First-principles data

compound	theory	remark	activation barrier with respect to the separately adsorbed reactants [eV]
surface reaction H2O(ads) + Cl(ads) → HCl(ads) + OH(ads) on Mo(321)	rev-vdW-DF2	this method missed its lab check	1.06
surface reaction CH3C(O)C(CH)CH2(ads) + O(ads) → CH2C(CH)C(CH2)O(ads) + OH(ads) on Ru(10-11)	RPBE//rev-vdW-DF2	the barrier may be too low, as DFT didn't follow the whole path	1.25